With rev-vdW-DF2//r2SCAN+rVV10, we obtain for the etch step (*O)2SiCl2 + HF(g) → (*O)SiCl2F + *OH (HF breaking the Si-O back bond; once the site has reacted with 1 HCl) on Cl-terminated α-cristobalite SiO₂(101) (4.9 Cl nm⁻²) (simulation box with 1.63 nm² in-plane area) (remark: r2SCAN+rVV10 missed its lab check on barriers) an activation barrier (from the adsorbed state) of 1.25 eV, a transition-state energy (relative to the separated reactants) of 1.06 eV, a reverse barrier of 0.78 eV and an overall barrier (largest rise from any state to a later one) of 1.25 eV.